| Crystal | Space group | System | Theory | Remark | Result |
|---|---|---|---|---|---|
| alpha-quartz GeO2 | P3121 | F on O's site next to interstitial H, charge 0, C1 symmetry, local vibrational mode: the 2nd highest of 3, mainly a stretch of Ge-F, in a phonon gap | DFT (r2SCAN) | its lab check passed, but had no case like this | isotope shift of the harmonic wavenumber (D in place of the defect's H) -2.8 cm-1; harmonic H/D wavenumber ratio (D in place of the defect's H) 1.004 |
| Hf1 O4 Zr1 | Pc | Hᵢ-Hᵢ associate, polar orthorhombic phase, Hf and Zr in alternate (001) planes, charge -2, C1 symmetry, local vibrational mode: the 4th highest of 6 | DFT (r2SCAN) | - | isotope shift of the harmonic wavenumber (D in place of H at both of the defect's H) -349.5 cm-1; harmonic H/D wavenumber ratio (D in place of H at both of the defect's H) 1.379 |
| zincblende ZnSe | - | Hᵢ-Hᵢ associate, charge 0, D2d symmetry, local vibrational mode: the 3rd highest of 3, mainly a rattling of the whole H2 molecule | DFT (r2SCAN) | - | isotope shift of the harmonic wavenumber (D in place of H at both of the defect's H) -171.8 cm-1; harmonic H/D wavenumber ratio (D in place of H at both of the defect's H) 1.401 |
| alpha-Al2O3 | R-3c | C on O's site next to N on O's site, charge +1, C1 symmetry, local vibrational mode: the only one, mainly a stretch of N-C | DFT (r2SCAN) | its lab check passed, but had no case like this; the ground state's spin is unsure | isotope shift of the harmonic wavenumber (¹³C in place of ¹²C at the defect's C) -26.8 cm-1; isotope shift of the harmonic wavenumber (¹⁵N in place of ¹⁴N at the defect's N) -16.9 cm-1 |
| monoclinic ZrO₂ | P2₁/c | C_O-N_O associate, charge +3, at a 3-fold site of O, C1 symmetry, local vibrational mode: the only one, mainly a stretch of N-C | DFT (r2SCAN) | its lab check passed, but had no case like this | isotope shift of the harmonic wavenumber (¹⁵N in place of ¹⁴N at the defect's N) -31.8 cm-1; isotope shift of the harmonic wavenumber (¹³C in place of ¹²C at the defect's C) -44.2 cm-1 |
| 4H-SiC | P6₃mc | Cᵢ-Oᵢ associate, 4H polytype, charge -1, Cs symmetry, local vibrational mode: the 2nd highest of 5 found about its light atoms | DFT (r2SCAN) | - | isotope shift of the harmonic wavenumber (¹³C in place of ¹²C at the defect's C) -8.6 cm-1; isotope shift of the harmonic wavenumber (¹⁸O in place of ¹⁶O at the defect's O) -1.5 cm-1; isotope shift of the harmonic wavenumber (¹³C in place of ¹²C at a C 1.41 Å from the defect's C) -26.1 cm-1 |
| h-BN | P6₃/mmc | B_N-N_B associate, at the measured lattice, charge 0, C1 but nearly Cs symmetry, local vibrational mode: the only one, shared by the defect's B and N | DFT (r2SCAN) | - | isotope shift of the harmonic wavenumber (¹⁵N in place of ¹⁴N at the defect's N) -23.0 cm-1; isotope shift of the harmonic wavenumber (¹⁰B in place of ¹¹B at the defect's B) 42.8 cm-1 |
| o-HfO₂ | Pca2₁ | Al_Hf-Hᵢ associate, charge 0, C1 symmetry, local vibrational mode: the 2nd highest of 2, a bend or wag of H across its bond to O | DFT (r2SCAN) | - | isotope shift of the harmonic wavenumber (D in place of the defect's H) -292.0 cm-1; harmonic H/D wavenumber ratio (D in place of the defect's H) 1.359; isotope shift of the harmonic wavenumber (¹⁸O in place of ¹⁶O at an O 0.98 Å from the defect's H) -2.1 cm-1 |
| sinoite (Si₂N₂O) | - | B_Si-N_O associate, charge +2, C1 symmetry, local vibrational mode: the 2nd highest of 2 | DFT (r2SCAN) | its lab check passed, but had no case like this; the ground state's spin is unsure | isotope shift of the harmonic wavenumber (¹⁵N in place of ¹⁴N at the defect's N) -18.0 cm-1; isotope shift of the harmonic wavenumber (¹⁰B in place of ¹¹B at the defect's B) 4.3 cm-1; isotope shift of the harmonic wavenumber (¹⁵N in place of ¹⁴N at an N 1.28 Å from the defect's N) -21.4 cm-1 |
| zincblende InP | - | Mg_In-Si_In associate, charge 0, Cs symmetry, local vibrational mode: the 6th highest of 12 found about its light atoms | DFT (r2SCAN) | further local modes may be missing; may lie within the host's longitudinal optical band | isotope shift of the harmonic wavenumber (²⁶Mg in place of ²⁴Mg at the defect's Mg) -1.8 cm-1 |
| 2H-WS₂ | - | N_S-N_S associate, 2H polytype, at the measured lattice, charge 0, Cs symmetry, local vibrational mode: the 2nd highest of 8, shared by the defect's N and N | DFT (r2SCAN) | - | isotope shift of the harmonic wavenumber (¹⁵N in place of ¹⁴N at both of the defect's N) -19.9 cm-1 |
| zincblende GaAs | - | Nᵢ, charge +1, Cs symmetry, local vibrational mode: the 2nd highest of 3 | DFT (r2SCAN) | the structure may be metastable in r2SCAN | isotope shift of the harmonic wavenumber (¹⁵N in place of ¹⁴N at the defect's N) -19.4 cm-1 |
| C-type Y₂O₃ | - | F_O-Si_Y associate, charge 0, C1 symmetry, local vibrational mode: the 2nd highest of 3 | DFT (r2SCAN) | its lab check passed, but had no case like this | isotope shift of the harmonic wavenumber (³⁰Si in place of ²⁸Si at the defect's Si) -9.8 cm-1 |
| zircon-type ZrSiO₄ | - | V_Si-Hᵢ associate, charge -3, C1 but nearly Cs symmetry, local vibrational mode: the only one, mainly a stretch of O-H | DFT (r2SCAN) | - | isotope shift of the harmonic wavenumber (D in place of the defect's H) -938.8 cm-1; harmonic H/D wavenumber ratio (D in place of the defect's H) 1.373; isotope shift of the harmonic wavenumber (¹⁸O in place of ¹⁶O at an O 0.98 Å from the defect's H) -11.3 cm-1 |
| bixbyite In2O3 | Ia-3 | interstitial O next to interstitial O, charge -2, C1 symmetry, local vibrational mode: the 3rd highest of 5 | DFT (r2SCAN) | its lab check passed, but had no case like this | isotope shift of the harmonic wavenumber (¹⁸O in place of ¹⁶O at both of the defect's O) -5.0 cm-1; isotope shift of the harmonic wavenumber (¹⁸O in place of ¹⁶O at an O 2.55 Å from the defect's O) -3.5 cm-1 |
| diamond-cubic Ge | Fd-3m | Fᵢ-Oᵢ associate, at the measured lattice, charge +1, Cs symmetry, local vibrational mode: the highest of 4, an asymmetric Ge-O-Ge stretch | DFT (r2SCAN) | - | isotope shift of the harmonic wavenumber (¹⁸O in place of ¹⁶O at the defect's O) -39.0 cm-1 |
| α-quartz SiO₂ | P3₂21 | S_O-V_Si associate, charge 0, C1 symmetry, local vibrational mode: the highest of 2, mostly of atoms other than the defect's S, in a phonon gap | DFT (r2SCAN) | its lab check passed, but had no case like this; the defect's name may not fit its relaxed structure | isotope shift of the harmonic wavenumber (³⁴S in place of ³²S at the defect's S) -1.0 cm-1 |
| zincblende GaP | F-43m | Si_Ga-V_Ga associate, charge 0, Cs symmetry, local vibrational mode: the 2nd highest of 4 | DFT (r2SCAN) | the ground state's spin is unsure; a nearby empty level may soften the modes too much | isotope shift of the harmonic wavenumber (³⁰Si in place of ²⁸Si at the defect's Si) -7.9 cm-1 |
| CuAu-I ordered InGaAs₂ | P-4m2 | C_As-Hᵢ associate, In and Ga in alternate (001) planes (the real alloy is mostly random), charge 0, Cs symmetry, local vibrational mode: the 3rd highest of 6, a bend or wag of H across its bond to C | DFT (r2SCAN) | the structure may be metastable in r2SCAN | isotope shift of the harmonic wavenumber (¹³C in place of ¹²C at the defect's C) -4.5 cm-1 |
| zincblende AlAs | - | O_As-O_As associate, charge +2, C2v symmetry, local vibrational mode: the 9th highest of 10 found about its light atoms, in a phonon gap | DFT (r2SCAN) | its lab check passed, but had no case like this; further local modes may be missing | isotope shift of the harmonic wavenumber (¹⁸O in place of ¹⁶O at both of the defect's O) -2.1 cm-1 |
| zincblende BAs | - | Si_As-Hᵢ associate, charge 0, Cs symmetry, local vibrational mode: the 9th highest of 9, in a phonon gap | DFT (r2SCAN) | its lab check passed, but had no case like this | isotope shift of the harmonic wavenumber (³⁰Si in place of ²⁸Si at the defect's Si) -5.2 cm-1 |
| Hf1 O4 Si1 | I4₁/amd | B_Si-V_O associate, charge 0, Cs symmetry, local vibrational mode: the highest of 2 | DFT (r2SCAN) | its lab check passed, but had no case like this | isotope shift of the harmonic wavenumber (¹⁰B in place of ¹¹B at the defect's B) 42.1 cm-1; isotope shift of the harmonic wavenumber (¹⁸O in place of ¹⁶O at an O 1.39 Å from the defect's B) -8.6 cm-1 |
| B4 ZnO | - | N_O-V_Zn associate, charge -2, Cs symmetry, local vibrational mode: the 3rd highest of 3, in a phonon gap | DFT (r2SCAN) | its lab check passed, but had no case like this | isotope shift of the harmonic wavenumber (¹⁵N in place of ¹⁴N at the defect's N) -4.0 cm-1 |
| diamond cubic Si | Fd-3m | S_Si-Cᵢ associate, charge +1, Cs symmetry, local vibrational mode: the highest of 2 | DFT (r2SCAN) | - | isotope shift of the harmonic wavenumber (³⁴S in place of ³²S at the defect's S) -2.4 cm-1; isotope shift of the harmonic wavenumber (¹³C in place of ¹²C at the defect's C) -26.8 cm-1; isotope shift of the harmonic wavenumber (³⁰Si in place of ²⁸Si at a Si 1.88 Å from the defect's C) -1.9 cm-1 |